GaAl5N6 [P31m] was studied in MVS, where its electron effective mass equals 0.30 m₀.

HgCd3Se2Te2 [Cmm2] was studied in HSE06 hybrid DFT, where its computed band gap equals 0.94 eV.